DFT results

LAK on r2SCAN geometries gives an O atom (bonded to 3 In and 1 Ga; 3.29 Å from the defect) at an O vacancy holding two H (charge 0; as two H on metals; the missing O was bonded to 2 In, 1 Ga and 1 Zn; nearest metals In at 2.1 Å, In at 2.1 Å, Ga at 2.3 Å, Zn at 2.8 Å and Ga at 3.3 Å) in amorphous phase of In-Ga-Zn-O with 3:1:2 cation stoichiometry (remark: such values missed their lab check; a learned potential made the glass; includes a lasting rearrangement of the glass) a ¹⁷O NMR quadrupolar coupling parameter C_Q of -3.55 MHz.
TASK gives NbIr (space group P4/mmm, no. 123) (remark: not checked against measurements; the lattice has imaginary phonons at 295 K in one or more functionals) a specific Sharvin conductance, (001) plane of 1.12 ×10¹⁵ S/m², a specific Sharvin conductance, (100) plane of 1.19 ×10¹⁵ S/m², a specific Sharvin conductance, (110) plane of 1.32 ×10¹⁵ S/m², a specific Sharvin conductance, (101) plane of 1.28 ×10¹⁵ S/m², a specific Sharvin conductance, (111) plane of 1.33 ×10¹⁵ S/m² and a ⟨G/A⟩ in the ballistic limit, averaged over all plane normals of 1.27 ×10¹⁵ S/m².
harmonic transition-state theory on r2SCAN+rVV10//rev-vdW-DF2 gives splitting of Ir(PF$_{3}$)$_{3}$* into co-products Ir(PF$_{3}$)$_{2}$* and PF$_{3}$* on the (111) face of iridium (remark: the same calculation in rev-vdW-DF2 missed its lab check on barriers; no saddle, as the path falls straight to the products) a log10(k$_{f}$/s⁻¹) at 200 °C of 11.5, a log10(k$_{f}$/s⁻¹) at 300 °C of 11.6, a log10(k$_{f}$/s⁻¹) at 400 °C of 11.7 and a 300 °C reverse rate constant per site at unit coverages, log10(k/s⁻¹) of 8.2.
r2SCAN gives vacancy-mediated Mo diffusion in Ta$_{4}$N$_{3}$ (space group I4/mmm, no. 139) (ordered-alloy cell, substitutional defect at Ta as a complex with a Ta monovacancy) a molybdenum Bader net charge in the minimum-energy state of 0.89 e, a Mo magnetic moment in the lowest-energy configuration of 0.0 μ_B, a relaxation volume in the lowest-energy state of -4.6 Å³ and a nearest molybdenum-nitrogen separation in the lowest-energy state of 2.21 Å.
HSE06 predicts that C on N's site next to interstitial H in β-Si3N4 (space group P63/m) (in its lowest form at each charge) (remark: the pair may not be bound; not checked against measurements) has a relaxation volume of the defect with charge -2, electron chemical potential at the VBM of 7.9 Å³, a defect relaxation volume in charge state -2 at E$_{F}$ = E$_{CBM}$ of 3.4 Å³, a rate of change of the formation energy with equibiaxial tensile strain in (001), charge -2, Fermi level at the top of the valence band of -220 meV/%, a strain sensitivity of the defect formation energy under [100] uniaxial tensile stress, signed minimum over orientations (q = -2, Fermi level at VBM) of -136 meV/% and a max ∂E$_{form}$/∂ε for [100] uniaxial stress, tension positive, maximum taken over orientations, charge state q = -2, ε$_{F}$ = VBM of 15 meV/%.
DD-PBE0 gives interstitial fluorine in amorphous indium gallium zinc oxide (In:Ga:Zn = 3:2:1) (site of a twofold-coordinated fluoride anion at charge -1, F–In distances of 2.18 and 2.38 Å, Fermi energy at the conduction band edge, with respect to ½F$_{2}$) (remark: a learned potential made the glass; not checked against measurements; one site in one model) a formation energy at charge -1 of -3.21 eV.
r2SCAN+rVV10 gives a gain peak (mostly the symmetric C-H stretch of CH3 bonded to N) in the infrared difference spectrum (after less before, reacting groups only, field normal to the surface, 20 cm-1 line width) of the step O-H* + Hf(NMe2)4 → O-Hf(NMe2)3* + HNMe2 on (OH + H)/Ge(100)-(2×1) with one pair on every dimer and all pairs oriented alike along the row (slab model with a cell area of 1.3 nm²) (remark: the product may have lower forms) a harmonic vibrational wavenumber ν̃ of 2939 cm^-1.
a collision-limit estimate on ωB97M(2)//PBE0-D3(BJ) predicts that the gas-phase reaction SeMe(NEtMe) → SeMe + NEtMe (remark: not checked against measurements) has an upper limit of log10 k∞ (k∞ in s⁻¹) at 200 °C of -4.0, an upper limit of log10 k∞ (k∞ in s⁻¹) at 300 °C of 0.0 and an upper limit of log10 k∞ (k∞ in s⁻¹) at 400 °C of 2.8.
PBEsol gives Cl on O's site in a stack of orthorhombic Hf0.5Zr0.5O2 between W(001) electrodes with 6.0 more O per nm² (1.5 Å from the electrode's outer plane at interface 1, at a site bonded to 1 W + 2 Zr, 7.5×10¹³ per cm²) (remark: one site in one model; the defect moves or rebonds away from this site; not checked against measurements) a defect formation energy, E$_{F}$ set by the metal electrode, μ from the total energies of the Cl$_{2}$ and O$_{2}$ molecules of 3.10 eV.
r2SCAN gives a free-standing 0.55 nm thick (100) film of IrSi (space group Pnma) (6 atomic layers, both faces Si-terminated and cut 1.00 Å above the next Ir layer, 300 K, current along [010], by projection on atomic spheres) a relative contribution of atomic layer 1 from the top (silicon) to the ballistic conductance of 2.3 %, a relative contribution of atomic layer 2 from the top (iridium) to the ballistic conductance of 45.7 %, a relative contribution of atomic layer 3 from the top (silicon) to the ballistic conductance of 1.9 %, a relative contribution of atomic layer 4 from the top (silicon) to the ballistic conductance of 1.9 %, a relative contribution of atomic layer 5 from the top (iridium) to the ballistic conductance of 45.9 % and a relative contribution of atomic layer 6 from the top (silicon) to the ballistic conductance of 2.3 %.
ωB97M-V//r2SCAN+rVV10 predicts that BCl3 adsorbed on bare wurtzite ZnO(10-10) (coverage 0.75 per nm², intact) (remark: not checked against measurements; at best metastable, as a reacted form is lower in r2SCAN+rVV10) has an adsorption energy, defined as E(adsorbate/surface) − E(surface) − E(free adsorbate) of -2.78 eV.
r2SCAN + harmonic transition-state theory predicts that oxygen vacancy near the a-SiO$_{2}$/a-InGaZnO$_{4}$ interface (model 2) (0.5 Å into the amorphous SiO2 from interface 2, total charge +2, reaction: H in the O vacancy + H on a nearby anion → the vacancy + H2) (remark: one path at one site in one model; only H's modes are counted; no tunnelling; not checked against measurements) has a ratio of reverse rate constants for H and D, k$_{r}$(H)/k$_{r}$(D), at 125 °C of 1.5 and a ratio of reverse rate constants for H and D, k$_{r}$(H)/k$_{r}$(D), at 400 °C of 1.7.
HSE06 on r2SCAN+rVV10 geometries predicts that a substrate-free Hf$_{0.5}$Zr$_{0.5}$O$_{2}$ film with a thickness of 6 cation layers, cut parallel to the (001) plane of the polar Pca21 crystal (polar axis c, Hf and Zr in alternate planes, with 1 × (O added as a peroxide) on each face per 26 Å² cell, faces named by its polarization as cut) (remark: not checked against measurements; the film left that phase as it relaxed, and what it became depends on the search) has a slab energy in excess of the bulk crystal and free O$_{2}$ at 0 K, divided by the total area of both surfaces of 1.492 J/m2, an excess energy over the bulk monoclinic (P21/c) polymorph and free O$_{2}$ molecules at 0 K of 477.6 meV per cation and an electron potential energy in vacuum outside the positive polar surface minus that outside the negative one of 0.00 eV.
B2GP-PLYP-D3(BJ)//ωB97X-D3(BJ) predicts that dissociative ionization of gaseous HfCl$_{4}$(C$_{2}$H$_{4}$) into HfCl$_{3}$(C$_{2}$H$_{4}$) + Cl⁺ + 2 e⁻ by electron impact (remark: not checked against measurements) has a thermodynamic energy threshold E$_{thr}$ at 0 K of 17.08 eV.
r2SCAN gives Mo on Ru's site at the coherent twin boundary on (111) in Ru (space group Fm-3m) (remark: this method missed its lab check; the reference site may not be converged) a Δγ per 1% of sites (dilute random solution estimate) of -8.6 mJ/m².
scalar-relativistic MP2 gives the isolated neutral B–Ti diatomic system (lowest electronic state found, classical scattering, repulsive part of the potential, vs. center-of-mass energy) (remark: not checked against measurements; less sure, as one determinant describes the pair poorly) a momentum transfer cross-section σ$_{mt}$ at a collision energy of 100 eV of 1.84 Å², a momentum transfer cross-section σ$_{mt}$ at a collision energy of 300 eV of 1.02 Å², a momentum transfer cross-section σ$_{mt}$ at a collision energy of 1000 eV of 0.419 Å² and a momentum transfer cross-section σ$_{mt}$ at a collision energy of 3000 eV of 0.163 Å².